Calculated properties

HSE06 (relaxed in HSE06) predicts that interstitial H in amorphous In-Al-Zn oxide (In:Al:Zn = 3:1:2) (mean over sites, Fermi level at the conduction band minimum, against ½H2) (remark: a learned potential made the glass; not checked against measurements; some of its traps are shallow in r2SCAN, and may ionise in a larger cell) has a formation energy (charge -1) of 0.44 eV.

r2SCAN+rVV10 gives a ferroelectric Pca2_1 Hf<sub>0.5</sub>Zr<sub>0.5</sub>O<sub>2</sub>(001) film sandwiched between W(110) electrodes under short-circuit conditions (8 cation planes thick, ordered alloy, bcc W strained to fit the film, abrupt single-domain model, polarization counted from cubic fluorite, with Nb in place of the metal of the electrode's first plane at its top interface, polarized toward the top interface, planes counted from the interface that the polarization points away from) (remark: not checked against measurements) a density of states at the Fermi level in cation plane 7 of 0.017 per eV per cation and a density of states at the Fermi level in cation plane 8 of 0.30 per eV per cation.

rev-vdW-DF2 gives the band of the O-H stretch of OH bonded to Si (2 modes per cell) at the reacting site before the step O-H* + SiMe3(NEt2) → O-SiMe2(NEt2)* + CH4 on amorphous SiO<sub>2</sub> slab bearing 4.1 OH per square nanometer of surface (1.5 nm² cell) (remark: one small patch, and a learned potential made the glass) a mean length of the stretching bonds of 0.970 Å.

optB86b-vdW on r2SCAN geometries predicts that Ge<sub>Mo</sub> in orthorhombic dimolybdenum carbide (Pbcn) (rich limits set by the pure elements or spontaneous vacancies, ignoring other compounds) (remark: not checked against measurements) has a solution energy (Mo-rich, Ge from bulk Ge) of 2.81 eV and a solution energy (C-rich, Ge from bulk Ge) of 2.53 eV.

r2SCAN meta-GGA gives a Ge dangling bond (backed by two Ge and one Si) near the interface of SiO2 on relaxed Si0.25Ge0.75(001) (0.5 Å into the Si0.25Ge0.75 from interface 2, total charge 0, reaction: Ge• + H2 → Ge-H + H) (remark: one path at one site in one model; the same calculation in HSE06 missed its lab check) a reaction energy from separated reactants to separated products of 1.37 eV.

r2SCAN meta-GGA predicts that the (N<sub>i</sub>–H<sub>i</sub>) defect complex in gallium nitride (net spin 1 μB at charge +1 and 0 μB at charge 0) (remark: from an extrapolated curve; such barriers missed their lab check, and real ones can be far lower) has a classical capture barrier from the configuration-coordinate curves (hole capture at charge 0) of 0.03 eV.

TASK on r2SCAN geometries gives cadmium-doped GaAlAs<sub>2</sub> (P-4m2) containing 6.8×10²⁰ cm⁻³ of substitutional Cd_Ga (6.25% of that sublattice) (ordered alloy, periodic array of neutral dopants, at the undoped r2SCAN lattice, no spin-orbit coupling) (remark: not checked against measurements) a Fermi level below the valence band edge (undoped host with as many holes in jellium) of 0.192 eV.

optB88-vdW//rev-vdW-DF2 predicts that the reaction Ru(acac)(CO)* → Ru(CO)* + acac* on Al/Ru-terminated RuAl(110) (acac: acetylacetonate) (remark: this method puts whole depositions too far uphill) has a reaction energy (each species adsorbed separately) of 0.42 eV.

HSE06 ΔSCF on r2SCAN geometries gives the (Na<sub>Zn</sub>–Cl<sub>S</sub>) defect complex in zinc-blende ZnS (charge 0, atom: Cl with 3 Zn at 2.50 Å and 1 Na at 2.55 Å, part of the defect) (remark: such values missed their lab check, which had only other elements) a core-level Cl 2p binding-energy shift (relative to Cl on S's site at charge +1) of -0.41 eV.

DD-PBE0 on HSE06 geometries predicts that the (V<sub>O</sub>–Sc<sub>Hf</sub>) defect complex in ordered Hf<sub>0.5</sub>Zr<sub>0.5</sub>O<sub>2</sub> (Pc) (polar orthorhombic phase, Hf and Zr in alternate (001) planes, charge +2, spin 1/2, on the O site with 2 Hf and 1 Zr at a mean 2.11 Å, about C1 symmetry, nucleus: O with 2 Hf at 2.14 to 2.21 Å and 2 Zr at 2.20 to 2.22 Å, 2.72 Å from the atom with the most spin) has an isotropic ¹⁷O hyperfine coupling a of -1.61 MHz, an axial ¹⁷O hyperfine coupling b (A∥ = a + 2b) of -3.73 MHz, a quadrupole coupling eQVzz/h of ¹⁷O of -1.65 MHz and a net spin on the atom (in its Voronoi cell) of 0.018 electrons.

r2SCAN meta-GGA predicts that the (V<sub>O</sub>–Hf<sub>In</sub>) defect complex in bixbyite indium oxide (Ia-3) (on the In site with 6 O neighbours at a mean 2.19 Å, net spin 1 μB at charge +2 and 0 μB at charge +1) (remark: the pair isn't bound at some charges; from an extrapolated curve; such values missed their lab check) has a relaxation energy (charge +1, from the geometry of charge +2) of 0.43 eV and a Huang Rhys factor (charge +1, from the geometry of charge +2) of 19.

r2SCAN+rVV10 predicts that the reaction Si-Si + H2S → Si-SH + H-Si of one molecule with one Si-Si bond in hydrogenated amorphous silicon carbide (SiC:H) with 42% H (modelled as Si40C44H60) (at one 2.47 Å bond picked as typical, with the attacked Si bonded to 3 C and 1 Si, and the leaving Si to 3 C and 1 Si at angles of 101°, 110° and 119° to the bond) (remark: not checked against measurements; the glass is a bond-switching model) has an energy of the molecule beside the bond before it reacts (relative to the free gas and the empty glass) of 2.08 eV.

r2SCAN+rVV10 gives AlN with dual cation substitution by Ca (8.33%) and Ti (8.33%) in the layered-hexagonal (h-BN-type) phase, layers held planar (clamped to the wurtzite phase's (0001) plane at -2% biaxial strain, one quasi-random Al40Ca4Ti4N48 cell) an effective coordination number of N of 3.1 and a mean bond length of N of 1.803 Å.

PBE0-D3(BJ) on a saddle from the learned potential OrbMol-v2 gives the gas-phase oxidative addition Ir(C2H4)Cp + Cl2 → Ir(C2H4)CpCl2 (remark: not checked against measurements; DFT didn't confirm this saddle) a transition-state electronic energy relative to the separated reactants (singlet path) of -143.0 kJ/mol.

RPBE predicts that the Σ19 (331)[1-10] symmetric tilt grain boundary in fcc Ir (pulled along its normal at 0 K with the lateral lattice held, 28-site bicrystal 2.7 Å across at its narrowest with boundaries 13 Å apart, 450 eV cutoff, strain counted from the clean bicrystal's length, tension positive) has a normal stress (at 0% strain) of 0.3 GPa, a normal stress (at 3% strain) of 13.4 GPa, a normal stress (at 6% strain) of 23.1 GPa, a normal stress (at 9% strain) of 28.5 GPa, a normal stress (at 12% strain) of 29.9 GPa and a normal stress (at 12.75% strain) of 30.3 GPa.

r2SCAN meta-GGA gives an O atom (bonded to 2 Ga and 1 Zn; to 2 Ga and 2 Zn without the defect; 3.15 Å from the defect) at an O vacancy (charge +2; the missing O was bonded to 2 Ga and 1 Zn; nearest metals Ga at 2.5 Å, Zn at 2.7 Å, Ga at 2.7 Å, Ga at 2.9 Å and Ga at 3.1 Å) in amorphous In-Ga-Zn oxide (In:Ga:Zn = 1:2:1) (remark: such values missed their lab check; a learned potential made the glass) a quadrupole coupling C_Q of ¹⁷O of 4.62 MHz and a field-gradient asymmetry η of 0.50.